Calculated properties

ωB97X-D3(BJ) predicts that the homogeneous gas-phase silylation step WBr5 + SiHCl3 → W(SiCl3)Br4 + HBr has a W-Si distance (new bond, first product) of 2.54 Å, a Mayer bond order of the first product's new tungsten–silicon bond of 0.87, a q_Hirshfeld(W) in product 1 of 0.31 e, a H–Br internuclear separation for the new bond in the second-listed product of 1.42 Å and a H-Br Mayer BO (bond formed, product 2) of 0.99.
r²SCAN+rVV10 gives Ti(NMe2)4 adsorbed on bare GaAs(110) (molecular adsorbate, areal density 0.74 nm⁻²) a shortest bond length between an Ti atom of the adsorbate and an As atom of the surface of 2.87 Å, a shortest bond length between an N atom of the adsorbate and an Ga atom of the surface of 2.08 Å, a largest Ti-N bond length change, adsorbed minus free molecule of 0.230 Å, a largest C-N bond length change, adsorbed minus free molecule of 0.028 Å and a largest C-H bond length change, adsorbed minus free molecule of -0.010 Å.
DFT (r2SCAN) predicts that a defect pair of Nb on the Hf site and Si on the Hf site (Nb_Hf–Si_Hf) in monoclinic HfO2 (ground-state structure at each charge state q) (remark: not checked against measurements) has a V_rel (q = -1, EF = VBM) of -3.4 Å3 and a relaxation volume of the defect with charge -1, electron chemical potential at the CBM of -4.2 Å3.
r²SCAN+rVV10 gives a C atom (in C2H5S; bonded to 3 H and C) of reacted EtSH (split into C2H5S (on Y) and H (on O)) on hydroxylated bixbyite Y2O3(111), with 3.1 bridging OH per nm² (coverage 0.52 per nm²) (remark: other products may be lower) a r(C-H) of 1.09 Å, a bonded C–C distance of 1.52 Å and a z − z(top heavy atom of the adsorbate-free surface) of 2.2 Å.